Compound & Symmetry & Functional & Remark & Magnetic moment [μ_B/atom] \\
\hline
TiW$_{3}$ & Immm & r2SCAN & - & 0.00 \\
CaHg2F6 & Immm & r2SCAN+rVV10 & - & 0.00 \\
Na$_{2}$PdH$_{6}$ & Fm$\bar{3}$m & r2SCAN+rVV10 & - & 0.00 \\
CsPdTe & P2$_{1}$/c & r2SCAN+rVV10 & - & 0.00 \\
Tl$_{2}$CuInCl$_{6}$ & R3 & r2SCAN+rVV10 & - & 0.00 \\
Ni3Cu2Be4Zn2 & I4/mmm & r2SCAN & the magnetic order is undecided & 0.02 \\
BiMn$_{2}$O$_{6}$ & C2/m & r2SCAN+U & the magnetic order is undecided & 0.64 \\
BiPO$_{4}$ & Pbcn & r2SCAN & - & 0.00 \\
SrAgBi & P6$_{3}$/mmc & r2SCAN+rVV10 & - & 0.00 \\
β-NaFeO2-type LiInSe$_{2}$ & - & r2SCAN & - & 0.00 \\
Mg$_{3}$TeO$_{6}$ & R3 & r2SCAN & - & 0.00 \\
Zn$_{2}$P$_{2}$O$_{7}$ & C2/c & r2SCAN & - & 0.00 \\